Computed values

When ScCr<sub>2</sub> in P6<sub>3</sub>/mmc is calculated with PET-OMat-S (machine-learned potential) (remark: without LO-TO splitting), the ω<sub>max</sub>(Γ) is 290 cm-1.

We ran PBEsol on PdCoSi<sub>4</sub> in R-3m (at 10 GPa) and found that its cell volume per atom is 13.3 Å³/atom.